[GGA-PBEsol] Ta8Nb2Pd (C2/m): volume per atom = 17.3 Å^3/atom
[HSE] TaSr2NO3 (Immm), at 4 GPa: computed Eg (direct) = 1.748 eV, directionally averaged hole effective mass (harmonic mean) = 0.368 m_e
[evGW0@r2SCAN] RbPbBi (P63mc), +3% biaxial strain in the (11-20) plane, other dimensions held: computed bandgap energy = 0.33 eV
[HISS] Mo2WS6, free-standing 2D crystal: computed bandgap energy = 2.17 eV